DFT results

1. CsYCl2Br2 [R3m]: GW (G₀W₀@PBE) calculated smallest direct gap 6.477 eV
2. TiNbNi2Zn2 [P-3m1, #164]: PBEsol heat of formation -0.3 eV atom⁻¹
3. W4Se5Te3 [Cm, #8], +3.6% uniaxial deformation along [010], cell otherwise fixed: rev-vdW-DF2 conduction-band effective mass 0.53 m_0
4. Mn6BSi2 [P-62m], spins alternating (0001) planes: r2SCAN total magnetic moment per atom 0.8 μB per atom
5. Si8Ge3C3Sn2 [Pm, #6], at p = 1.5 GPa: PET-MAD-S 1.6 (machine-learned potential) mean atomic volume 18 Å3/atom
6. Ba6SnO8 [Fm-3m, #225]: PBEsol static dielectric constant ε_0 26
7. 3R-LaCuO2, (10-10)-plane biaxial strain: +0.8%: HSE06 calculated smallest direct gap 3.988 eV, strain-induced change in total energy 1.399 meV atom⁻¹, mean biaxial stress (tension positive) 1.544 GPa
8. YSi2 [Fm-3m, #225]: r2SCAN heat of formation 0.2 eV atom⁻¹
9. Nb4W5Ta [P4/mmm, #123]: HSE06 (remark: doubtful: it includes the strain energy of another functional's geometry) heat of formation -0.1 eV atom⁻¹
10. V3ZrS8 [R-3m, #166], cell parameters taken from Hf3ZrS8: rev-vdW-DF2 DOS near E_F (about ±0.4 eV) 0.798 states/eV per atom, spin polarisation of the electronic states near the Fermi level 86.10 %, maximum atom-resolved spin moment 1.158 μB
11. PbCdSnTe3 [P3m1], +2.4% biaxial strain in the (0001) plane: HSEsol calculated E_gap 0.4 eV
12. Ta5WCo4 [P4/mmm]: MACE-MPA-0 (machine-learned potential) minimum optical phonon frequency ω_min at the Γ point (imaginary modes negative) 34.32 1/cm
13. In2BP2As [Cm]: MACE-MPA-0 (machine-learned potential) Debye temperature from elastic constants 262.0 K
14. CdZn6Se7 [R3m], -0.75% biaxial strain in the (0001) plane: PBEsol conduction-band effective mass 0.09 m_0
15. MgPd3Cu2 [P-3m1], +4.5% biaxial strain in the (10-10) plane: AM05 R at 589 nm 59.07 %, refractive index at 589 nm 2.320, extinction coefficient at 589 nm 3.413, refractive index at 193 nm 1.138, extinction coefficient at 193 nm 1.316
16. V2Al [I4/mcm, #140]: r2SCAN total magnetic moment per atom 0.3 μB per atom
17. Hf3ZrSe8 [R-3m, #166]: rev-vdW-DF2 lowest photon energy hν with α ≥ 10 μm⁻¹ 1.448 eV, R at 589 nm 54.12 %, refractive index at 589 nm 2.753, extinction coefficient at 589 nm 3.149, refractive index at 193 nm 1.851, extinction coefficient at 193 nm 2.067
18. Fe4Pt4Ni [I4/mmm, #139], at p = 16 GPa: HSE06 DOS near E_F (about ±0.2 eV) 0.388 states/eV per atom, spin polarisation of the electronic states near the Fermi level -39.90 %, maximum atom-resolved spin moment 3.390 μB
19. MoWCoAl6 [P2, #3]: EAM (force field) (remark: without LO-TO splitting) highest optical phonon frequency at Γ 306 1/cm
20. Ag2ZnGeSe3Te [Cm, #8]: r2SCAN mean atomic volume 26 Å3/atom
21. TaAu3 [Pmmn, #59]: WC calculated E_gap 0.0 eV
22. NaH6PO6 [P212121]: r2SCAN (remark: without LO-TO splitting) highest optical phonon frequency at Γ 3719 1/cm
23. Ba4Zr3TiO12 [P4/mmm, #123], at p = 8 GPa: r²SCAN+rVV10 (remark: doubtful) hole effective mass (harmonic mean over directions) 1.416 m_0
24. Ir2Ni [C2/m, #12]: r2SCAN DOS near E_F (about ±0.2 eV) 1.051 states/eV per atom, spin polarisation of the electronic states near the Fermi level -20.61 %, maximum atom-resolved spin moment 0.710 μB